Simulation summary

With MGGAC, we obtain for YCd2SbO6 in R3 (+2.25% shear strain between [0001] and [11-20]) a calculated Eg (direct) of 2.828 eV.

With PET-OMat-S (machine-learned potential), we obtain for tetragonal La2SbSe in P4/mmm a c44 of 16.72 GPa, a VRH Poisson's ratio of 0.284, an aggregate compressional wave velocity VP of 4.005 km s⁻¹, a vt (polycrystal) of 2.200 km s⁻¹ and a θD^el of 230.3 K.